Calculated properties

With optB88-vdW, we obtain for ordered Mg$_{0.25}$Cd$_{0.5}$Zn$_{0.25}$Se (Cm, no. 8) (remark: doubtful: it includes the strain energy of another functional's geometry) a formation energy from the elements of -0.8 eV atom⁻¹.
Calculations on BaPbZr2O6 (P4/mmm) with MS2 (remark: doubtful: it includes the strain energy of another functional's geometry) yield a formation energy from the elements of -2.9 eV atom⁻¹.
With PW91, we obtain for TaVO$_5$ (Pmc2$_1$, no. 26) a formation energy from the elements of -2.6 eV atom⁻¹.
With DFT-PBEsol, we obtain for InBP2 (P3m1) a formation energy from the elements of 0.2 eV atom⁻¹.
Calculations on CdSe (cadmium selenide) (P6$_3$/mmc, no. 194) with DFT (r2SCAN) yield a formation energy from the elements of -0.7 eV atom⁻¹. When CdSe (α, P63mc) is measured, the formation enthalpy is -136.6 kJ/mol, or -0.7079 eV/atom (298.15 K, emf).
Calculations on BaZrPb2Se7 (Imma) with DFT-PBEsol yield a formation energy from the elements of -0.7 eV atom⁻¹.
Calculations on ordered Cd$_{0.8}$Mg$_{0.2}$Te (Imm2, no. 44) with MACE-MPA-0 (machine-learned potential) yield a formation energy from the elements of -0.6 eV atom⁻¹.
Calculations on CdAl$_2$Te$_4$ (Fd$\bar{3}$m, no. 227) with DFT-PBE yield a formation energy from the elements of -0.4 eV atom⁻¹.
Calculations on YScGa$_2$N$_4$ (R$\bar{3}$m, no. 166) with DFT-PBE (remark: doubtful: it includes the strain energy of another functional's geometry) yield a formation energy from the elements of -1.0 eV atom⁻¹.
Calculations on HfTaAlC (P$\bar{3}$m1, no. 164) with PET-OMat-S (machine-learned potential) yield a formation energy from the elements of -0.6 eV atom⁻¹.
With SevenNet-l3i5 (machine-learned potential), we obtain for ordered Hf$_{0.25}$Zr$_{0.5}$Ti$_{0.25}$O$_2$ (Amm2, no. 38) a formation energy from the elements of -3.2 eV atom⁻¹.
With rSCAN, we obtain for La$_2$Rh$_2$In (P4/mbm, no. 127) (remark: doubtful: it includes the strain energy of another functional's geometry) a formation energy from the elements of -0.8 eV atom⁻¹.
With DFT-PBEsol, we obtain for IrNi$_2$Si$_6$ (P$\bar{3}$m1, no. 164) a formation energy from the elements of -0.5 eV atom⁻¹.
Calculations on CdZn$_2$O$_3$ (Cm, no. 8) with SevenNet-0 (machine-learned potential) yield a formation energy from the elements of -1.3 eV atom⁻¹.
Calculations on TiFeTe4 (P2/m) with rVV10 yield a formation energy from the elements of -0.3 eV atom⁻¹.
Calculations on Cd$_2$Hg$_5$S$_7$ (R3m, no. 160) with PET-MAD-S 1.6 (machine-learned potential) yield a formation energy from the elements of -0.4 eV atom⁻¹.
Calculations on ordered Ga$_{0.8}$Al$_{0.2}$P$_{0.2}$As$_{0.8}$ (I$\bar{4}$m2, no. 119) with PBE+D3(BJ) (remark: doubtful: it includes the strain energy of another functional's geometry) yield a formation energy from the elements of -0.3 eV atom⁻¹.
With DFT-PBE, we obtain for ordered CdSe$_{0.5}$Te$_{0.5}$ (P3m1, no. 156) a formation energy from the elements of -0.5 eV atom⁻¹.
Calculations on MgZn$_2$Te$_3$ (P3m1, no. 156) with MACE-MPA-0 (machine-learned potential) yield a formation energy from the elements of -0.6 eV atom⁻¹.
Calculations on ordered Ga$_{0.25}$Al$_{0.75}$N (P$\bar{4}$3m, no. 215) with PET-MAD-S 1.6 (machine-learned potential) yield a formation energy from the elements of -1.4 eV atom⁻¹.
Calculations on Ta$_2$Zr$_3$C$_5$ (P$\bar{6}$m2, no. 187) with revTPSS (remark: doubtful: it includes the strain energy of another functional's geometry) yield a formation energy from the elements of -0.3 eV atom⁻¹.
Calculations on ScB$_2$N$_3$ (R32, no. 155) with PET-OMat-S (machine-learned potential) (remark: doubtful: it includes the strain energy of another functional's geometry) yield a formation energy from the elements of -0.9 eV atom⁻¹.
With DFT (r2SCAN), we obtain for ordered MgGe$_{0.5}$Si$_{0.5}$O$_3$ (Cc, no. 9) a formation energy from the elements of -2.7 eV atom⁻¹.
With DFT-PBE, we obtain for Hf$_2$ZrNbO$_8$ (Pmm2, no. 25) a formation energy from the elements of -3.2 eV atom⁻¹.